ordered In0.2Ga0.8P0.4Sb0.6 [No. 160], at 1 GPa / LDA / volume 25.4 Å³ per atom
VCa2O3 [No. 71], ε_[010] = +1.6%, uniaxial / HSE06 / volume 12.5 Å³ per atom
ordered In0.5Ga0.5N [No. 166], at 1.5 GPa / vdW-DF-C09 / volume 11.2 Å³ per atom
Sn3S2Se [No. 123] / r2SCAN / volume 25.4 Å³ per atom
Ag2MgSiSe4 [No. 121], ε_[001] = -1.5%, uniaxial / N12-SX / volume 25.1 Å³ per atom
Cd5ZnSe2Te4 [P3m1] / PBEsol / volume 31.0 Å³ per atom
LaNi2In [R-3m] / MS-PBEl / volume 20.0 Å³ per atom
CuLaAs [No. 187] / vdW-DF-C09 / volume 21.3 Å³ per atom